First-principles data

Fe6CoNi5 [P4/mmm] (+2% biaxial strain in the (001) plane) was studied in MEAM (force field), where its E(ε) − E(0) equals 7.396 meV/atom and its average in-plane normal stress (+ tensile, − compressive) equals 4.685 GPa.
tetragonal Co4Fe5Pd [P4/mmm] (biaxial ε_∥ = +2%, (001) plane) was studied in EAM (force field) (remark: doubtful: it relaxed to a cell whose proportions differ from the given one's by over 8%), where its E(ε) − E(0) equals 3.439 meV/atom and its average in-plane normal stress (+ tensile, − compressive) equals 2.501 GPa.
trigonal MgO2Zn [P3m1] (+3% (0001) biaxial strain, out-of-plane dimension fixed) was studied in CHGNet 0.3.0 (machine-learned potential), where its E(ε) − E(0) equals 17.46 meV/atom and its average in-plane normal stress (+ tensile, − compressive) equals 7.164 GPa.
Within PBEsol, cubic CsPbF3 [Pm-3m] (+0.75% biaxial strain in the (001) plane) is found to have an E(ε) − E(0) of 0.434 meV/atom and an average in-plane normal stress (+ tensile, − compressive) of 0.756 GPa.
orthorhombic Co3NiSi8 [Pmmm] (uniaxial [100] strain of +4.5%, laterally clamped) was studied in GFN1-xTB (tight binding), where its E(ε) − E(0) equals 17.47 meV/atom and its uniaxial stress (+ tensile, − compressive) equals 8.195 GPa.
monoclinic CO4Si [P2] (biaxial ε_∥ = -3.6%, (010) plane) was studied in CHGNet 0.3.0 (machine-learned potential), where its E(ε) − E(0) equals 16.82 meV/atom and its average in-plane normal stress (+ tensile, − compressive) equals -7.718 GPa.
Within rigid-ion Morse (force field), SrSnO3 [P4/mbm] (-0.8% biaxial strain in the (001) plane) is found to have an E(ε) − E(0) of 1.456 meV/atom and an average in-plane normal stress (+ tensile, − compressive) of -2.252 GPa.
Within rigid-ion Morse (force field), rhombohedral MgO3Si [R3c] (uniaxial strain ∥ [0001]: -3%) is found to have an E(ε) − E(0) of 7.763 meV/atom and a uniaxial stress (+ tensile, − compressive) of -9.413 GPa.